Simulation summary

| compound | space group | case | method | mean atomic volume [A^3/atom] |
|---|---|---|---|---|
| Hf₈SiC₃ | R3̄m | - | PBEsol | 17.6 |
| Cu₇Sn | Fm3̄m | - | vdW-DF2 | 14.4 |
| Cd₂BiSbO₆ | R3̄ | - | LDA | 13.2 |
| C11b Cr2Al | I4/mmm | at 6 GPa | HSE06 | 11.9 |